First-principles data

Task: estimate the DD-RSH-CAM result for Sn2PtSe6 [P-31m] (+1.5% biaxial strain in the (0001) plane, other dimensions held).
Answer: computed smallest direct gap 1.689 eV